Simulation summary

| compound | symmetry | case | theory | remark | result |
|---|---|---|---|---|---|
| rutile TiO₂ | P4₂/mnm | Ga replacing Ti (Ga(Ti)), net spin 1 μB at charge 0 and 0 μB at charge -1 | DD-r²SCAN | depends on the cell's size; such values missed their lab check | effective phonon energy (charge 0, along the 0/-1 configuration coordinate) 28 meV; relaxation energy (charge -1, from the geometry of charge 0) 1.40 eV; Huang Rhys factor (charge -1, from the geometry of charge 0) 40; effective phonon energy (charge -1, along the 0/-1 configuration coordinate) 31 meV; emission width at 0 K (electron capture at charge 0) 0.54 eV |
| gas-phase abstraction pathway from GeH₄ + O to GeH₃ + OH | - | - | transition-state theory with Eckart tunneling on ωB97M-V//ωB97X-D3(BJ) | - | log10 of the rate constant in cm³ molecule⁻¹ s⁻¹ (100 °C, high-pressure limit) -10.6; log10 of the rate constant in cm³ molecule⁻¹ s⁻¹ (200 °C, high-pressure limit) -10.5; log10 of the rate constant in cm³ molecule⁻¹ s⁻¹ (300 °C, high-pressure limit) -10.5; log10 of the rate constant in cm³ molecule⁻¹ s⁻¹ (400 °C, high-pressure limit) -10.4 |
| non-crystalline In–Ga–Zn oxide with [In]:[Ga]:[Zn] = 1:3:6 | - | O atom (bonded to 1 In, 2 Ga and 1 Zn; 2.99 Å from the defect) at an O vacancy with one H 2.9 Å away (charge -1; as H on metal; the missing O was bonded to 1 Ga and 2 Zn; the metals nearest to the vacant site are Ga at 1.5 Å, Zn at 1.7 Å, Zn at 1.8 Å, Zn at 2.7 Å and Ga at 3.3 Å) | r²SCAN | not checked against measurements; a learned potential made the glass; metals trap two of the electrons, and in HSE06 such forms are almost never as stable as charge +1; without the cell's charged background, about 0.2 eV higher per unit of positive charge; with the core hole its sign may differ | initial-state O 1s binding-energy shift (relative to its element's mean in the defect-free film) 0.14 eV; initial-state O 1s binding-energy shift (relative to the same atom without the defect) -0.17 eV |
| gaseous SnCl3(NHtBu) | - | name: (tert-butylamido)trichlorotin | binary-encounter-Bethe (BEB) theory on G0W0 levels//ωB97X-D3(BJ) | not checked against measurements | electron-impact ionization rate coefficient (Maxwellian electrons, kT = 2 eV) 4.6e-16 m³/s; electron-impact ionization rate coefficient (Maxwellian electrons, kT = 3 eV) 4.5e-15 m³/s; electron-impact ionization rate coefficient (Maxwellian electrons, kT = 5 eV) 3.3e-14 m³/s; electron-impact ionization rate coefficient (Maxwellian electrons, kT = 10 eV) 1.8e-13 m³/s |
| sublimation Mg2(C9H20NSi)4(s) → Mg2(C9H20NSi)4(g) (C9H20NSi has SMILES C[Si](C)(C)[N-]C1CCCCC1) | - | molecular crystal, space group P-1, 1 formula unit per primitive cell | rev-vdW-DF2 | this method missed its lab check on differences between like compounds | change in zero-point energy on sublimation -0.1 kJ/mol |
| non-crystalline In–Ga–Zn oxide with [In]:[Ga]:[Zn] = 1:3:2 | - | In atom (with a share of the trapped electrons; neighbours O at 2.07, 2.19 and 2.20 Å; nearest metal Ga at 2.54 Å; 2.72 Å from the defect) at interstitial H (charge -1; as a hydroxyl; nearest metals Ga at 2.4 Å, Ga at 2.7 Å, Ga at 2.7 Å, In at 2.7 Å and In at 2.8 Å) | HSE06 ΔSCF on r²SCAN geometries | not checked against measurements; a learned potential made the glass; metals trap two of the electrons, and in HSE06 such forms are almost never as stable as charge +1; without the cell's charged background, about 0.2 eV higher per unit of positive charge | core-level In 3d binding-energy shift (relative to its element's mean in the defect-free film) -0.16 eV |
| α-Al2O3 | R-3c | Pt on Al's site, charge -2, spin 1/2, about C1 symmetry, nucleus: Al with 6 O at 1.86 to 1.97 Å, 4.59 Å from the atom with the most spin | PBEsol on HSE06 geometries | this charge is never the stable one; the isotropic part lacks core polarization | isotropic ²⁷Al hyperfine coupling a 8.97 MHz; axial ²⁷Al hyperfine coupling b (A∥ = a + 2b) 0.60 MHz |
| perovskite CaTiO₃ with 1 Ca replaced by Na and 1 Ti by Nb in a supercell of 8 formula units | - | one quasi-random cell, stress-free, space group P1, pseudocubic axes a ≤ b ≤ c | PBEsol | not checked against measurements; the perovskite cell's tilts and polarity may come from its cation order; includes local shifts around the defects | mean polar displacement of Ti along a 0.020 Å; mean polar displacement of Ti along b 0.017 Å; mean polar displacement of Ti along c 0.080 Å |